First-principles data

HfBi2 in Pnnm by DFT-r2SCAN => calculated Eg 0.00 eV
rhombohedral Ge2TeSe in #166 by DFT-HSE06 => calculated Eg 0.48 eV
trigonal TaCo3Ga2 in #164 by DFT-PBEsol => calculated Eg 0.00 eV
monoclinic Ga2Ge2O7 in #14 by DFT-HSE06 => calculated Eg 4.48 eV
orthorhombic ZrSn15O32 in #69 by r2SCANh => calculated Eg 3.01 eV
Sc2CoGe2 in C2/m by DFT-r2SCAN => calculated Eg 0.00 eV
rhombohedral Sc3RhO6 in #148 by DFT-r2SCAN => calculated Eg 2.28 eV
tetragonal Bi2O2Te in #139 by DFT-HSE06 => calculated Eg 0.30 eV
tetragonal Ba3TaNbO7 in #107 by DFT-HSE06 => calculated Eg 0.00 eV
Ag2MgSiTe4 in I-42m by DFT-HSE06 => calculated Eg 1.43 eV
orthorhombic TaGa2 in #65 by DFT-r2SCAN => calculated Eg 0.00 eV
rhombohedral Cd7Pb2 in #166 by DFT-r2SCAN => calculated Eg 0.00 eV
tetragonal HgCo(SeCN)4 in #82 by DFT-HSE06 => calculated Eg 3.07 eV
tetragonal In2SnTe in #115 by DFT-HSE06 => calculated Eg 0.14 eV
K4(CO3)2·3H2O in C2/c by r2SCANh => calculated Eg 5.77 eV
hexagonal La3BeAlS7 in #173 by DFT-r2SCAN => calculated Eg 2.53 eV
Ba2LaNbO6 in C2/m by DFT-r2SCAN => calculated Eg 3.60 eV
tetragonal CaPb7Ti8O24 in #99 by B3LYP => calculated Eg 3.71 eV
triclinic W3TeO12 in #1 by an optimally tuned hybrid with spin-orbit coupling => calculated Eg 3.70 eV
orthorhombic GaAl4Sb5 in #44 by DD-RSH-CAM with spin-orbit coupling => calculated Eg 1.43 eV; vs lab value: Al0.8Ga0.2Sb (alloy, F-43m): band gap 1.49 eV (300 K, cast ingot, p-type 8.6e17 to 2.8e18 cm-3, optical)
tetragonal IrCd7Zn8Sn16Sb32 in #81 by r2SCAN+rVV10 => calculated Eg 0.00 eV
rhombohedral RbIrS2 in #166 by DFT-HSE06 => calculated Eg 2.28 eV
monoclinic Cu2Al2Te3Se in #5 by DD-r2SCANH with spin-orbit coupling => calculated Eg 2.04 eV
InSiTe3 in P63/mcm by DFT-HSE06 => calculated Eg 1.23 eV